[r²SCAN] interstitial hydrogen in amorphous indium tin zinc oxide (In:Sn:Zn = 3:1:2), realization no. 6 of the 145-atom cell, electron chemical potential at the CBM, atomic reference ½H2 (remark: a learned potential made the glass; not checked against measurements): E_f at the most stable site (q = +1) = -1.41 eV, ΔEf(q = -1) at the lowest-energy site, with q = -1 limited to the hydride = 1.16 eV
[DD-PBE0] interstitial hydrogen in amorphous indium silicon zinc oxide (In:Si:Zn = 3:1:2), realization no. 4 of the 145-atom cell, electron chemical potential at the CBM, atomic reference ½H2 (remark: a learned potential made the glass; not checked against measurements; includes a lasting rearrangement of the glass): minimum E_form over sites (q = -1, hydroxyl next to 2 trapped electrons) = -0.39 eV